Computed values

PBEsol on HSE06 geometries predicts that an osmium interstitial in diamond cubic silicon (Fd-3m) (charge -1, spin 1/2, about D2d symmetry, nucleus: Si with 4 Si at 2.30 to 2.35 Å, 4.77 Å from the atom with the most spin, mean of 4 alike) has a Voronoi spin population of the atom of 0.006 electrons.